Simulation summary

| compound | functional | calculated electronic band gap [eV] | experiment |
|---|---|---|---|
| wurtzite aluminum monophosphide | GW (G0W0@PBE) | 2.81 | AlP (zinc blende, F-43m): band gap = 2.43 eV (298 K) |